Computed values

[the RPA on parting layers (on PBEsol's orbitals, with r2SCAN+D4's spacing and relaxation)] BiV2Te3I (P3m1, No. 156): RPA interlayer binding energy = 12.4 meV/Å²
[the RPA on parting layers (on PBEsol's orbitals, with r2SCAN+D4's spacing and relaxation)] chalcostibite copper antimony disulfide: RPA interlayer binding energy = 49.3 meV/Å²
[the RPA on parting layers (on PBEsol's orbitals, with r2SCAN's spacing and relaxation)] thallium(I) sulfide (P63/mmc, No. 194): RPA interlayer binding energy = 16.9 meV/Å²
[the RPA on parting layers (on PBEsol's orbitals, with r2SCAN+rVV10's spacing and relaxation)] TlSbO3 (P6322): RPA interlayer binding energy = 10.7 meV/Å²
[the RPA on parting layers (on PBEsol's orbitals, with r2SCAN+rVV10's spacing and relaxation)] Sn2(OH)Cl2F3 (P1): RPA interlayer binding energy = 17.0 meV/Å²
[the RPA on parting layers (on PBEsol's orbitals, with r2SCAN+rVV10's spacing and relaxation)] NbSbS4 (Cmm2, No. 35): RPA interlayer binding energy = 19.2 meV/Å²
[the RPA on parting layers (on PBEsol's orbitals, with rev-vdW-DF2's spacing and relaxation)] MoTeSe (R3m): RPA interlayer binding energy = 23.1 meV/Å²
[the RPA on parting layers (on PBEsol's orbitals, with r2SCAN+D4's spacing and relaxation)] LaBiOS2 (Pmn21, No. 31): RPA interlayer binding energy = 32.9 meV/Å²
[the RPA on parting layers (on PBEsol's orbitals, with r2SCAN+rVV10's spacing and relaxation)] V3O6(AsO4) (P-4m2, No. 115): RPA interlayer binding energy = 17.1 meV/Å²